Compound, Symmetry, System, Method, Result
Au₆CuSn₁₂ (101̄1) surface, "R3̄, rhombohedral", 7.7 Å thick, DFT-r2SCAN, mean NN distance 2.677 Å; slab thickness d between the centres of the outermost atoms 6.370 Å; shortest interatomic distance d_min 2.542 Å
Ir₂Cu₃Al₃ (112̄0) surface, "P3m1, trigonal", 8.3 Å thick, DFT-r2SCAN, mean NN distance 2.442 Å; slab thickness d between the centres of the outermost atoms 6.329 Å; shortest interatomic distance d_min 2.357 Å
TaPt₈ (110) surface, "I4/mmm, tetragonal", 5.9 Å thick, DFT-r2SCAN, mean NN distance 2.710 Å; slab thickness d between the centres of the outermost atoms 3.875 Å; shortest interatomic distance d_min 2.706 Å
Zr₄NiGa (100) surface, "I422, tetragonal", 13.3 Å thick, DFT-r2SCAN, mean NN distance 2.696 Å; slab thickness d between the centres of the outermost atoms 11.72 Å; shortest interatomic distance d_min 2.572 Å
CeAu4Zn2, I4/mmm, "(100) surface, 6.9 Å film", DFT-PBEsol, mean NN distance 2.745 Å; slab thickness d between the centres of the outermost atoms 5.973 Å; shortest interatomic distance d_min 2.640 Å
ScPd₃Au₃ (101̄1) surface, "R3̄, rhombohedral", 11.8 Å thick, DFT-r2SCAN, mean NN distance 2.728 Å; slab thickness d between the centres of the outermost atoms 11.10 Å; shortest interatomic distance d_min 2.637 Å
cesium lead tribromide (CsPbBr₃), "Cmcm, orthorhombic", "(100) surface, 4.5 Å thick", DFT-HSE06, mean NN distance 2.985 Å; slab thickness d between the centres of the outermost atoms 2.945 Å; shortest interatomic distance d_min 2.758 Å
BaIrIn₂ (001) surface, "Cmcm, orthorhombic", 8.1 Å thick, DFT-r2SCAN, mean NN distance 2.801 Å; slab thickness d between the centres of the outermost atoms 6.834 Å; shortest interatomic distance d_min 2.683 Å
magnesium orthogermanate (Mg₂GeO₄), "Pbam, orthorhombic", "(010) surface, 4.5 Å thick", DFT-HSE06, mean NN distance 1.881 Å; slab thickness d between the centres of the outermost atoms 3.173 Å; shortest interatomic distance d_min 1.850 Å
Sc₃PdNi₂ (110) surface, "P4/mmm, tetragonal", 4.5 Å thick, DFT-r2SCAN, mean NN distance 2.500 Å; slab thickness d between the centres of the outermost atoms 2.392 Å; shortest interatomic distance d_min 2.446 Å
LaGa₂Al₄ (100) surface, "Cmmm, orthorhombic", 8.5 Å thick, DFT-r2SCAN, mean NN distance 2.688 Å; slab thickness d between the centres of the outermost atoms 6.936 Å; shortest interatomic distance d_min 2.432 Å
Au₆AgSn₈ (112̄0) surface, "R3̄, rhombohedral", 8.1 Å thick, DFT-r2SCAN, mean NN distance 2.756 Å; slab thickness d between the centres of the outermost atoms 7.511 Å; shortest interatomic distance d_min 2.684 Å
Y₂CoAl₄Ge₂, -, "(001) slab, about 10 Å thick, orientation given in the ordered crystal's axes, with lanthanum in place of the outermost yttrium", DFT-PBEsol, mean NN distance 2.598 Å; thickness t measured between outermost atomic centres 7.375 Å; distance from a substituent to the closest unsubstituted atom of the slab 2.951 Å
Co₄CuSe₈ (001) surface, "F4̄3m, cubic", 9.8 Å thick, DFT-r2SCAN, mean NN distance 2.309 Å; slab thickness d between the centres of the outermost atoms 7.662 Å; shortest interatomic distance d_min 2.211 Å
CsBr2, I4/mmm, "(110) surface, 6.9 Å film", DFT-HSE06, mean NN distance 2.987 Å; slab thickness d between the centres of the outermost atoms 3.596 Å; shortest interatomic distance d_min 2.403 Å
calcium pyroniobate (Ca₂Nb₂O₇), "C2/m, monoclinic", "(110) surface, 16.4 Å thick", DFT-HSE06, mean NN distance 1.920 Å; slab thickness d between the centres of the outermost atoms 15.45 Å; shortest interatomic distance d_min 1.807 Å